r2SCAN+U run on K2MnV2O7 (space group P-42_1m, #113) finished: magnetic moment per atom = 0.00 Bohr magnetons per atom
r2SCAN+SOC run on K2AgNbS4 (space group Fddd, #70), electron carriers finished: peak thermoelectric power factor per relaxation time at 300 K = 13 ×10¹⁰ W/(m K² s), peak thermoelectric power factor per relaxation time at 600 K = 15 ×10¹⁰ W/(m K² s), peak thermoelectric power factor per relaxation time at 900 K = 16 ×10¹⁰ W/(m K² s)
r2SCAN+U and r2SCAN+U+rVV10 run on TiGe2F8 (space group C2/m, #12) (remark: has imaginary modes) finished: high-frequency dielectric constant = 3.01, refractive index (RI) = 1.73, optical anisotropy Δn = 0.150, normal-incidence reflectance below the band gap = 0.072, electronic polarizability = 15.0 Å³ per formula unit, highest polar longitudinal optical phonon frequency = 669 cm^-1
r2SCAN run on tetragonal yttrium phosphate, at 600 kelvin finished: a-axis lattice thermal conductivity = 7.1 W m⁻¹ K⁻¹, κ_L along b = 7.1 W m⁻¹ K⁻¹, lattice thermal conductivity along the c axis = 11 W m⁻¹ K⁻¹
r2SCAN+SOC run on K2CuAs (space group Cmcm, #63) (remark: The undoped crystal's own electrons and holes change the coefficient by 10 μV/K or more up to 10¹⁸ per cm³ at 900 K, and the second set's often at heavier doping and lower temperature too. Those values hang on the gap, and on giving electrons and holes the same relaxation time. r2SCAN usually makes a gap too narrow. HSE06 gives these bands a gap of 1.87 eV) finished: intrinsic thermopower at 900 K with a scattering rate proportional to the density of states = -760 μV K⁻¹
PBEsol+SOC run on LaIrGe (space group I4_1md, #109) finished: (1/ρ)(dρ/dT) at 300 K = 0.34 % per K, volume resistivity at 77 K = 24 μΩ-cm, ρ_wire (8 nm, 300 K, best of three axes) = 120 μΩ-cm, current-weighted carrier mean free path ℓ (300 K) = 3.1 nm, Drude lifetime τ_D at T = 300 K = 8.3 fs, κ_el at 300 K from the Wiedemann–Franz relation = 6.4 W m⁻¹ K⁻¹
r2SCAN run on PbCl2-type thorium disulfide (space group Pnma, #62) finished: ΔH_f = -2.30 eV atom⁻¹ [lab value: formation enthalpy -149.3 kcal/mol (298 K, emf)]
r2SCAN run on α-Zr (space group P63/mmc) finished: average linear thermal expansion coefficient at 1000 K = 6.5 10⁻⁶/K, average linear thermal expansion coefficient at 1300 K = 6.6 10⁻⁶/K
r2SCAN run on ZnAlON (space group Pca2_1, #29), at 300 kelvin finished: a-axis κ_ph within one 100 nm crystallite = 8.9 W m⁻¹ K⁻¹, phonon thermal conductivity in the b direction inside one 100 nm grain = 8.0 W m⁻¹ K⁻¹, lattice thermal conductivity κ_L of an individual 100 nm crystallite along the c axis = 12 W m⁻¹ K⁻¹
r2SCAN+SOC run on BaSr3Ti4O12 (space group P4/mmm, #123), electron carriers finished: thermoelectric power at 900 K and a carrier density of 1e+18 cm⁻³ = -757 μV K⁻¹, thermoelectric power at 900 K and a carrier density of 1e+19 cm⁻³ = -559 μV K⁻¹, thermoelectric power at 900 K and a carrier density of 1e+20 cm⁻³ = -362 μV K⁻¹, thermoelectric power at 900 K and a carrier density of 1e+21 cm⁻³ = -172 μV K⁻¹
r2SCAN run on TiO(IO3)2 (space group Cmc2_1, #36) finished: refractive index for light polarized along the a axis = 1.985, refractive index n_b (E ∥ b) = 2.127, index of refraction for c-polarized light = 2.296
r2SCAN run on Ba2WMoO8 (space group I-4, #82) finished: high-frequency dielectric constant = 3.32, ionic part of the relative permittivity = 5.73, refractive index (RI) = 1.82, optical anisotropy Δn = 0.003, normal-incidence reflectance below the band gap = 0.085, electronic polarizability = 21.0 Å³ per formula unit
r2SCAN+SOC run on Y2GeNbN5 (space group Cmc21), holes (remark: The undoped crystal's own electrons and holes change the coefficient by 10 μV/K or more up to 10¹⁸ per cm³ at 600 K and up to 10¹⁹ at 900 K, and the second set's often at heavier doping and lower temperature too. Those values, of which some even have their sign reversed, hang on the gap, and on giving electrons and holes the same relaxation time. r2SCAN usually makes a gap too narrow. HSE06 gives these bands a gap of 1.09 eV) finished: peak thermoelectric power factor per relaxation time at 300 K = 5.9 ×10¹⁰ W/(m K² s), peak thermoelectric power factor per relaxation time at 600 K = 16 ×10¹⁰ W/(m K² s), peak thermoelectric power factor per relaxation time at 900 K = 26 ×10¹⁰ W/(m K² s)
r2SCAN run on Na2SrP4O12 (space group P4/nbm, #125) finished: shortest P–O bond length = 1.48 Å, shortest Na–O bond length = 2.32 Å, shortest Sr–O bond length = 2.57 Å
r2SCAN run on lithium peroxide (space group Pnma, #62) finished: vibrational Helmholtz energy A_vib at 50 K = 74 meV atom⁻¹, vibrational Helmholtz energy A_vib at 100 K = 74 meV atom⁻¹, vibrational Helmholtz energy A_vib at 200 K = 68 meV atom⁻¹, vibrational Helmholtz energy A_vib at 298 K = 56 meV atom⁻¹, vibrational Helmholtz energy A_vib at 600 K = -16 meV atom⁻¹, vibrational Helmholtz energy A_vib at 1000 K = -165 meV atom⁻¹
r2SCAN+U and HSE06 run on LiFePO4 (space group Cmcm) finished: high-frequency dielectric constant = 2.97, ionic part of the relative permittivity = 5.91, refractive index (RI) = 1.72, optical anisotropy Δn = 0.026, normal-incidence reflectance below the band gap = 0.071, electronic polarizability = 6.72 Å³ per formula unit [lab value: LiFePO4 (triphylite, Pnma): refractive index 1.7 (at 589 nm, greatest principal value), size of the birefringence 0.008]